Computed values

Calculations on a Bi substitutional on Sn in MgLaSn (P6₃/mmc, #194) (1 in 12) with r²SCAN yield a N(E) within ~0.4 eV of EF of 0.298 states/eV per atom.